In3Pd12Sb (P4/mmm) by HSE06 => theoretical E_gap 0.00 eV
Ag2Sb3S6 (C2/m) by r2SCAN => density of states at the Fermi level 0.43 per eV per atom
Mo4CoK4O15 (P-1) by r2SCAN+U => main component Vzz of the EFG tensor at Co 8.81 ×10²¹ V/m², electric field gradient asymmetry η at the cobalt nucleus 0.17, unsigned quadrupole coupling constant (QCC) of Co 89.5 MHz, highest NQR transition frequency for Co 19.1 MHz
VRe2O9 (Cmc21) by r2SCAN+U+rVV10 shifted to the HSE06 gap => refractive index na at 589 nm 2.13, refractive index at 589 nm for light polarized along b 2.10, refractive index n in the crystallographic c direction at λ = 589 nm 2.12